Calculated properties

According to r²SCAN+rVV10, a freestanding (001)-oriented tetragonal HfO2 (P42/nmc) thin film with a thickness of 4 cation layers (hkl for a 3.6 × 3.6 × 5.2 Å cell, adsorbate-free, in-plane cell optimized, areas quoted as cleaved) (remark: not checked against measurements; the film left that phase as it relaxed, and what it became depends on the search; the k-mesh can miss a band edge) has an electron affinity averaged over both surfaces of 3.34 eV. At the r²SCAN+rVV10 level, CF2 adsorbed on α-quartz SiO2(0001) with 9.7 F per nm² (coverage 0.70 per nm², intact) (remark: at best metastable, as a reacted form is lower in r2SCAN+rVV10) shows a d_min(C_ads···Si_surf), nonbonded of 3.15 Å and a largest change in C-F bond length on adsorption of -0.005 Å.